Calculated properties

amorphous gallium zinc oxide with an atomic Ga:Zn ratio of 2:1, H atom (neighbours Ga at 1.54 Å (which has 3 O), Zn at 2.07 Å (4 O); nearest O at 2.17 and 2.71 Å) at an O vacancy holding one H (charge +1; as H on metal; the missing O was bonded to 2 Ga and 1 Zn; nearest metals Ga at 2.1 Å, Zn at 2.4 Å, Ga at 2.5 Å, Ga at 2.6 Å and Zn at 3.2 Å) by LAK on r²SCAN geometries (remark: such values missed their lab check, which had only other elements; a learned potential made the glass) => ²H quadrupole coupling constant C_Q 0.079 MHz, η_Q 0.22
amorphous indium zinc oxide with an atomic In:Zn ratio of 2:1, H atom (neighbours In at 1.73 Å (which has 5 O), Zn at 1.82 Å (3 O), In at 2.11 Å (6 O); nearest O at 2.25 and 2.39 Å) at interstitial H (charge -1; as H on metal; nearest metals In at 1.7 Å, Zn at 1.8 Å, In at 2.1 Å, In at 3.3 Å and In at 3.4 Å) by HSE06 on r²SCAN geometries (remark: such values missed their lab check, which had only other elements; a learned potential made the glass; usually not the lowest form at this charge) => ²H quadrupole coupling constant C_Q 0.063 MHz, η_Q 0.79
a-InGaZnO4, H atom (neighbours In at 1.73 Å (which has 3 O), In at 2.08 Å (5 O); nearest O at 2.40 and 2.80 Å) at an O vacancy with one H 3.5 Å away (charge -1; as H on metal; the missing O was bonded to 3 In and 1 Zn; the metals nearest to the vacant site are Zn at 1.5 Å, Zn at 1.7 Å, Zn at 1.8 Å, Zn at 2.4 Å and Zn at 3.2 Å) by LAK on r²SCAN geometries (remark: such values missed their lab check, which had only other elements; a learned potential made the glass; metals trap two of the electrons, and in HSE06 such forms are almost never as stable as charge +1; includes a lasting rearrangement of the glass) => ²H quadrupole coupling constant C_Q 0.078 MHz, η_Q 0.07
amorphous indium gallium oxide with an atomic In:Ga ratio of 1:1, H atom (neighbours Ga at 1.64 Å (which has 3 O), In at 1.91 Å (4 O); nearest O at 2.29 and 2.40 Å) at an O vacancy holding one H (charge -1; as H on metal; the missing O was bonded to 1 In and 3 Ga; nearest metals In at 1.5 Å, Ga at 1.7 Å, Ga at 2.1 Å, Ga at 2.7 Å and Ga at 3.0 Å) by LAK on r²SCAN geometries (remark: such values missed their lab check, which had only other elements; a learned potential made the glass; metals trap two of the electrons, and in HSE06 such forms are almost never as stable as charge +1; includes a lasting rearrangement of the glass) => ²H quadrupole coupling constant C_Q 0.076 MHz, η_Q 0.39